Formula  Space group  Case  Theory  Remark  Result
a-In-Zn-O (cation ratio In:Zn = 1:2)  -  O atom (bonded to 4 Zn; 3.96 Å from the defect) at an O vacancy (charge +2; the missing O was bonded to 3 Zn; nearest metals Zn at 2.1 Å, Zn at 2.2 Å, Zn at 2.8 Å, Zn at 2.8 Å and Zn at 3.2 Å)  r2SCAN  not checked against measurements; a learned potential made the glass; without the cell's charged background, about 0.2 eV higher per unit of positive charge; with the core hole its sign may differ  initial-state ΔBE(O 1s) vs. the O mean in the defect-free film -0.14 eV; O 1s binding energy shift in the initial-state approximation, relative to the same atom without the defect -0.19 eV
amorphous As2Se3  -  reaction Se-Se + H2 → Se-H + H-Se of one molecule with one Se-Se bond, at one 2.36 Å bond picked as typical, with the attacked Se bonded to 1 Se and 1 As, and the leaving Se to 1 Se and 1 As at an angle of 97° to the bond  r²SCAN on r²SCAN+rVV10 geometries  the same calculation in r2SCAN+rVV10 missed its lab check on reaction energies; a learned potential made the glass  reaction energy ΔE referenced to the isolated molecule and the bare glass, negative if favorable 0.23 eV
amorphous In-Ga oxide (In:Ga = 1:5)  -  O atom (bonded to 1 In and 2 Ga; to 1 In and 3 Ga without the defect; 2.46 Å from the defect) at an O vacancy (charge +2; the missing O was bonded to 1 In and 2 Ga; nearest metals Ga at 2.5 Å, In at 2.7 Å, In at 3.4 Å, Ga at 3.6 Å and Ga at 3.7 Å)  r2SCAN  such values missed their lab check; a learned potential made the glass; includes a lasting rearrangement of the glass  ¹⁷O quadrupolar coupling constant C_Q 5.14 MHz; EFG asymmetry parameter η 0.42
bare RuAl(110)  -  ordered monolayer of the phosphonic acid C12H24F3O3P (R-PO(OH)2 → RPO3H* + ½ H2, R = 12,12,12-trifluorododecyl), 3.19 molecules per nm², 2 per cell  BEEF-vdW on rev-vdW-DF2 geometries  not checked against measurements; r2SCAN+rVV10's magnetism here may be an artefact  energy change per molecule on reaction of the gas with the uncoated surface (negative if energy is released) -2.42 eV; φ (uncoated substrate) 4.91 eV
cyclo-CCHCHCHCHCH adsorbed on Ir(100)  -  -  optB88-vdW//rev-vdW-DF2  the same calculation in rev-vdW-DF2 missed its lab check  E_f (vs. CH4(g), H2(g)) 4.69 eV
supported Nb_6 cluster on 1L HfS2 (1T polytype)  -  -  r²SCAN+rVV10  this method missed its lab check; reactions weren't searched for, so a lower one may exist  energy difference E(surface bonds broken) − E(lowest intact form) -1.74 eV
initially bare Al(100), after adsorbing 9.4 I per nm²  -  removal of one surface atom as AlI(g), 1.27 nm² cell  RPBE//r²SCAN+rVV10  not checked against measurements; a rebuilt layer, which a real surface needn't reach; an upper bound  ΔE_rem (minimum over sites found, any ligands supplied by the surface) 1.33 eV
monoclinic ZrO2  P21/c  Ta on Zr's site, charge 0, spin 1/2, about C1 symmetry, nucleus: O with 3 Zr at 2.17 to 2.25 Å and 1 Ta at 2.23 Å, 2.23 Å from the atom with the most spin  r²SCAN on HSE06 geometries  in a test radical the isotropic part was over 25% off the all-electron value  ¹⁷O Fermi contact term 0.13 MHz; A_dip(¹⁷O) (A∥ = A_iso + 2A_dip) -1.58 MHz
3C-silicon carbide  -  Zr interstitial (Zr_i), in the most stable geometry along its diffusion pathway  r2SCAN  a rival form or path lies close; not checked against measurements  relaxation volume in charge state +2 with the Fermi level at the valence band maximum 19.4 Å^3; relaxation volume in charge state +2 with the Fermi level at the conduction band minimum 18.5 Å^3
ordered Hf0.5Zr0.5O2  P-1  Ce-for-Hf substitution (Ce_Hf), alloy with an ordered atomic arrangement  HSE06  less sure for a partly filled d or f shell; the host's gap may be too narrow; not checked against measurements  (0/-) level relative to the valence band maximum 3.58 eV; (0/-) level's depth below the conduction band minimum 1.87 eV
titanium monosilicide (TiSi)  Pnma  vacancy-assisted Ir migration, replacing silicon, paired with a silicon vacancy, with b < c < a  optB86b-vdW on r²SCAN geometries  not checked against measurements; an upper bound; activation energies built on it missed their lab check  E_m along [010] 2.79 eV; upper bound on the migration barrier for three-dimensional diffusion 3.06 eV; energy of the highest solute–vacancy exchange transition state above the lowest-energy solute–vacancy pair 2.73 eV
a-In–Ga–Zn–O with cation ratio In:Ga:Zn = 10:1:1  -  H atom (of a hydroxyl; nearest O at 0.968 and 2.60 Å; its O has Zn at 2.05 Å (which has 5 O), In at 2.26 Å (6 O), In at 2.27 Å (6 O)) at interstitial H (charge +1; as a hydroxyl; nearest metals Zn at 2.5 Å, In at 2.7 Å, In at 2.8 Å, In at 2.8 Å and In at 3.4 Å)  HSE06 on r²SCAN geometries  such values missed their lab check, which had only other elements; a learned potential made the glass  ²H quadrupole coupling constant C_Q 0.299 MHz; EFG asymmetry parameter η 0.03